formula	system	method	remark	result
V_As with 2 H added near the interface of Al2O3 on Ga-terminated GaAs(001)	1.7 Å beneath interface 1 in GaAs, upper cation-terminated (001) GaAs–Al2O3 interface	HSE06 hybrid DFT	one site in one model; a metastable level; the passivant doesn't stay bonded at the defect; the defect moves or rebonds away from this site; includes a wider rearrangement of the stack; its depth differs with its charge; this method missed its lab check	+3/+2 trap level above the GaAs valence band edge 0.52 eV
As vacancy near the pseudomorphic In0.5Ga0.5P/GaAs(001) interface	interface 1, 4.9 Å into GaAs, 4×Ga coordination	HISS	one site in one model; the defect moves or rebonds away from this site; not converged with the cell's size; the same calculation in HSE06 missed its lab check	-1/-3 trap level above the GaAs valence band edge 1.03 eV
a Ga vacancy near the interface of HfO2 on GaAs(110)	1.1 Å into the GaAs from interface 2, the lower (110) face of GaAs against HfO2, at a site bonded to 3 As + 1 O	HISS	one site in one model; the defect moves or rebonds away from this site; the same calculation in HSE06 missed its lab check	0/-1 trap level above the GaAs valence band edge 0.27 eV